{"compound": "CaPb2WO6", "space_group": "#14", "method": "r2SCAN+rVV10", "G [GPa]": 31, "Young's modulus [GPa]": 87}
{"compound": "Ag2GaAlTe4 (1 0 2) surface", "space_group": "#82", "method": "r2SCAN+rVV10", "surface energy [J/m²]": 0.46}
{"compound": "Ti2CuAuSi2", "space_group": "#71", "method": "r²SCAN", "total magnetic moment per atom [Bohr magnetons per atom]": 0.00}
{"compound": "AlB3C3", "space_group": "P6322", "method": "r²SCAN", "total magnetic moment per atom [Bohr magnetons per atom]": 0.00}
{"compound": "CuIn3P2Te2", "space_group": "#115", "method": "r2SCAN+rVV10", "V/N [A^3/atom]": 27.6}
{"compound": "Zr5SnB8Bi", "space_group": "P3m1", "method": "r2SCAN+rVV10", "ρ_calc [g cm⁻³]": 7.12, "formation energy ΔEcp relative to the most competing phases [meV/atom]": 74, "crystal binding energy relative to isolated atoms [eV/atom]": 6.64, "Fermi-level density of states [per eV per atom]": 0.28}
{"compound": "CsBe6Si9P15", "space_group": "#12", "method": "r2SCAN+rVV10", "formation energy per atom [eV/atom]": -0.43}
{"compound": "GeTa2V7S18", "space_group": "#164", "method": "r²SCAN", "remark": "the magnetic order is undecided", "total magnetic moment per atom [Bohr magnetons per atom]": 0.25}
{"compound": "Mg3In4", "space_group": "Cmmm", "system": "(061) surface", "method": "r2SCAN+rVV10", "WF [eV]": 3.92}
{"compound": "V3GaC (1 3 0) surface", "space_group": "#63", "method": "r²SCAN", "WF [eV]": 4.71}
{"compound": "CaCu2(BO3)2", "space_group": "I-42m", "method": "r²SCAN", "G [GPa]": 32, "Young's modulus [GPa]": 85}
{"compound": "K3VS4", "space_group": "#62", "method": "r2SCAN+rVV10", "G [GPa]": 11, "Young's modulus [GPa]": 28}
{"compound": "Zn2Hf5O12", "space_group": "#2", "method": "PBE0", "total magnetic moment per atom [Bohr magnetons per atom]": 0.00}
{"compound": "Cs2MgI4", "space_group": "#139", "method": "r2SCAN+rVV10", "total magnetic moment per atom [Bohr magnetons per atom]": 0.00}
{"compound": "Ra4CuAsS3", "space_group": "#194", "method": "r²SCAN", "V/N [A^3/atom]": 33.0}
{"compound": "SnBi4Po7", "space_group": "#164", "method": "rev-vdW-DF2", "V/N [A^3/atom]": 36.6}